Computed values

Co3Ga2B2 (space group Cmmm, no. 65) by PBEsol+DMFT → computed E_gap 0.00 eV
Nb2W5 (space group R-3m, no. 166), (0001) biaxial strain, ε = +0.5% by DFT-r2SCAN → strain along the (0001) plane normal -0.487 %
LuScIn2N4 (space group I4/mmm, no. 139), at 8 GPa by DSH+SOC → computed E_gap 1.44 eV
Cs2PoI6 (space group I4/m, no. 87), (001) biaxial strain, ε = +4.5% by HSEsol → computed direct band gap 2.484 eV